Calculated properties

Formula & Space group & Case & Method & Remark & Result \\
\hline
amorphous InGaZnO4 of low density (5.24 g/cm³) & - & O atom (bonded to 2 Ga and 1 Zn; 2.69 Å from the defect) at an O vacancy with one H 3.1 Å away (charge -1; as H on metal; the missing O was bonded to 1 In, 2 Ga and 1 Zn; the metals nearest to the vacant site are Zn at 1.6 Å, In at 2.0 Å, Ga at 2.3 Å, In at 3.2 Å and Ga at 3.4 Å) & HSE06 on r2SCAN geometries & such values missed their lab check; a learned potential made the glass; it may ionize in a larger cell; metals trap two of the electrons, and in HSE06 such forms are almost never as stable as charge +1 & ¹⁷O C_Q 4.85 MHz \\
NH$_{3}$* → NH$_{2}$* + H* on Rh(111) with 1.3 hfac ligands per nm² preadsorbed & - & 1.57 nm² cell, hfac: hexafluoroacetylacetonate & harmonic transition-state theory on r2SCAN+rVV10//rev-vdW-DF2 & the same calculation in rev-vdW-DF2 missed its lab check on clean surfaces' barriers; any barrier to entering the layer is left out; the slab's lower magnetic state isn't used & common logarithm of the reaction probability per surface collision from the gas phase at 300 °C, layer blocking not included -2.7 \\
SiO$_{2}$/Si(001) (model 3) & - & added B atom (bonded to 3 Si at 1.95 to 2.01 Å; 1.1 Å into the Si from the interface) at a Si dangling bond (backed by three Si, a centre of the Pb family) with B in place of the Si (charge -1; spin moment 1 μB; 1.1 Å into the Si from the interface) in a stack & HSE06 ΔSCF & atoms' shifts narrowly missed their lab check; one small model of the interface; the mean of any spin-split line & B 1s BE (vs. Si VBM, calibrated to one measured peak) 186.30 eV \\
vapor-phase ligand metathesis of AlH(CH$_{3}$)$_{2}$ with SiF$_{4}$ giving AlH(CH$_{3}$)F and SiF$_{3}$CH$_{3}$ & - & - & PBE0-D3(BJ)//ωB97X-D3(BJ) & not checked against measurements & ΔH‡(298 K) relative to separated reactants on the singlet surface 26.9 kJ/mol \\
amorphous In-Ga mixed oxide with a molar In-to-Ga ratio of 1:5 & - & O atom (bonded to 3 Ga; 3.66 Å from the defect) at interstitial H (charge -1; as a hydroxyl; nearest metals Ga at 2.4 Å, Ga at 2.5 Å, In at 2.6 Å, Ga at 3.0 Å and Ga at 3.1 Å) & LAK on r2SCAN geometries & such values missed their lab check; a learned potential made the glass; metals trap two of the electrons, and in HSE06 such forms are almost never as stable as charge +1 & ¹⁷O C_Q 5.17 MHz \\
rutile (titanium dioxide) & - & defect pair of Ga incorporated on the Ti sublattice and an interstitial H atom, charge -1, spin 1/2, about C1 symmetry, nucleus: Ti with 6 O at 1.95 to 2.04 Å, with the most spin & r2SCAN on HSE06 geometries & not checked against measurements & C$_{Q}$(⁴⁷Ti) 7.02 MHz \\
MgO & Fm-3m & F on O's site next to Ga on Mg's site, charge +1, spin 1/2, about C4v symmetry, nucleus: F with 5 Mg at 1.95 to 2.21 Å, part of the defect, 2.55 Å from the atom with the most spin & r2SCAN on HSE06 geometries & this charge is never the stable one & atomic spin population (Voronoi partitioning) 0.091 electrons \\
a-SiO$_{2}$/a-InGaZnO$_{4}$ stack (model 2) & - & O vacancy with added H (charge +3; 0.3 Å into the amorphous InGaZnO4 from the interface; nearest its centre are H at 0.0 Å, O at 1.0 Å and Zn at 2.5 Å) in a stack & PBEsol on HSE06 geometries & atoms' shifts narrowly missed their lab check; one small model of the interface; includes a wider rearrangement of the stack; atoms move off their sites; the passivant doesn't stay bonded at the defect & initial-state shift in the 1s binding energy of one oxygen atom caused by the defect centered 1.0 Å away 2.43 eV; initial-state Zn 2p BE shift due to the defect for the atom with the lower of 2 distinct values 2.5 Å from its center 1.06 eV; initial-state Zn 2p core-level shift (CLS) in binding energy due to the defect for a single atom at 2.5 Å from its centre (higher in value of 2 inequivalent sites there) 1.26 eV; initial-state shift in the 1s binding energy of one oxygen atom caused by the defect centered 2.6 Å away -0.03 eV; initial-state O 1s BE shift due to the defect for the atom with the lower of 2 distinct values 2.8 Å from its center 1.13 eV; initial-state O 1s core-level shift (CLS) in binding energy due to the defect for a single atom at 2.8 Å from its centre (higher in value of 2 inequivalent sites there) 1.26 eV \\